Task: estimate the DFT (r2SCAN) result for the V_{N}× defect in rhombohedral Al₆C₃N₂ (R3̄m) (33-atom supercell, elemental reference states) (remark: doubtful: it includes the strain energy of another functional's geometry).
Answer: formation energy 5.00 eV

Task: estimate the MACE-MPA-0 (machine-learned potential) result for the S_{Sb}× defect (site 2 of 2) in a sheet of GeSb₂S₄ (28-atom supercell, elemental reference states) (remark: doubtful: it includes the strain energy of another functional's geometry).
Answer: formation energy 0.88 eV

Q: What does DFT-PBEsol give for the As_{In}× defect (site 1 of 5) in monoclinic In₅AlAs₆ (Cm) (36-atom supercell, elemental reference states)?
A: The formation energy is 1.64 eV.

Task: estimate the DFT-PBEsol result for a neutral P-on-In antisite (next to 1 P and 3 Sb) in In2PSb (P3m1) (36-atom cell, from the pure elements).
Answer: formation energy 1.44 eV

Q: What does DFT (LDA) give for the V_{Pt}× defect in cubic PtInAl (F4̄3m) (24-atom supercell, elemental reference states) (remark: doubtful: it includes the strain energy of another functional's geometry)?
A: The formation energy is 2.23 eV.

Q: What does DFT (LDA) give for the V_{Al}× defect (site 5 of 5) in trigonal ordered W₀.₅Mo₀.₅Al₅ (P312) (36-atom supercell, elemental reference states)?
A: The formation energy is 2.11 eV.

Q: What does DFT (r2SCAN) give for a neutral H interstitial in BaSr3F8 (Pm-3m) (24-atom cell, from the pure elements)?
A: The formation energy is 2.30 eV.

Task: estimate the PET-OMat-S (machine-learned potential) result for the V_{Cd}× defect (site 2 of 3) in trigonal Cd₃Be₃S₅Se (P3m1) (36-atom supercell, elemental reference states).
Answer: formation energy 2.80 eV

Q: What does DFT (LDA) give for the Zn_{In}× defect (4-fold site) in rhombohedral ZnIn₂S₄ (28-atom supercell, elemental reference states) (remark: doubtful: it includes the strain energy of another functional's geometry)?
A: The formation energy is 0.19 eV.

Task: estimate the AM05 result for the Liᵢ× defect in orthorhombic ordered Mg₀.₅Hg₀.₅F₂ (Cmmm) (24-atom supercell at -0.8% (100) epitaxial strain ({110} in tetragonal indexing), pure-element chemical potentials) (remark: doubtful: it includes the strain energy of another functional's geometry).
Answer: formation energy -2.75 eV

Task: estimate the PBE+SOC result for a neutral Te vacancy (site 2 of 3) in a sheet of Sb4SeTe5 (20-atom cell, from the pure elements) (remark: doubtful: it includes the strain energy of another functional's geometry).
Answer: formation energy 1.12 eV

Q: What does DFT-PBE give for the Liᵢ× defect in coesite (SiO₂) (oxygen-rich, 24 atoms/cell)?
A: The formation energy is 2.34 eV.

Q: What does r2SCAN+D3(BJ) give for the Hᵢ× defect in cubic AlF₃ (Pm3̄m) (aluminum-rich, 32 atoms/cell)?
A: The formation energy is 2.39 eV.

Q: What does vdW-DF-C09 give for the V_{Mo}× defect in hexagonal MoNbS₂Se₂ (P6̄m2) (24-atom supercell, elemental reference states) (remark: doubtful: it includes the strain energy of another functional's geometry)?
A: The formation energy is 6.56 eV.

Q: What does DFT-PBEsol give for the Co_{Si}× defect (6-fold site) in monoclinic CoPt₃Ge₂Si₂ (Pm) (32-atom supercell, elemental reference states)?
A: The formation energy is 2.62 eV.

Task: estimate the DFT-PBE result for a neutral Ge vacancy (site 1 of 2) in Ti8Si5Ge3 (P2/m) (32-atom cell, from the pure elements) (remark: doubtful: it includes the strain energy of another functional's geometry).
Answer: formation energy 1.69 eV

Q: What does DFT-PBEsol give for a neutral S-on-Co antisite in costibite CoSbS (Pmn21) (24-atom cell, from the pure elements)?
A: The formation energy is 2.60 eV.

Task: estimate the DFT (LDA) result for the V_{Sb}× defect (site 3 of 4) in triclinic ordered Sb₂Te₁.₅Se₁.₅ (P1) (30-atom supercell, elemental reference states) (remark: doubtful).
Answer: formation energy 1.57 eV

Q: What does DFT-PBE give for the V_{S}× defect (site 1 of 5) in monoclinic ordered Mg₀.₄Zn₀.₆S (Cm) (30-atom supercell, elemental reference states)?
A: The formation energy is 3.75 eV.

Q: What does DFT (r2SCAN) give for the V_{In}× defect (site 2 of 2) in trigonal In₂GaSb₃ (P3m1) (24-atom supercell, elemental reference states)?
A: The formation energy is 2.72 eV.

Task: estimate the DFT-PBEsol result for a neutral Pb vacancy in Sn2PbSeTe2 (P3m1) (24-atom cell, from the pure elements).
Answer: formation energy 1.19 eV

Q: What does SCAN give for the Sn_{Ge}× defect (site 3 of 3) in monoclinic ordered Sn₁.₅Ge₁.₅N₄ (Pm) (28-atom supercell, elemental reference states) (remark: doubtful: it includes the strain energy of another functional's geometry)?
A: The formation energy is 0.76 eV.

Q: What does DFT-PBEsol give for the Si_{Co}× defect in monoclinic CoNi₂Si₆ (C2/m) (36-atom supercell, elemental reference states)?
A: The formation energy is 4.05 eV.

Q: What does r2SCAN+rVV10 give for the V_{Ge}× defect (next to 2 Ge, 4 Si, 4 Ti and 2 W) in orthorhombic WTiSiGe (Pmm2) (32-atom supercell, elemental reference states) (remark: doubtful: it includes the strain energy of another functional's geometry)?
A: The formation energy is 2.17 eV.